Calculated properties

crystal, space group, case, method, remark, ε⊥ (normal to the (001) plane) [%]
Cs₂WO₂S₂, #15, -2.25% biaxial strain in the (001) plane, r2SCAN, -, 1.510
CoPdCu₂N, #123, -1.5% biaxial strain in the (001) plane, r2SCAN, "doubtful: the cells may be in different spin or electronic states, so their differences needn't come from the stated change", 1.958
Ta5Rh, P4/mmm, +1% biaxial strain in the (001) plane, r2SCAN, -, -1.080
CuAlSnSe₄, #82, +2% biaxial strain in the (001) plane, HSE06, -, -1.904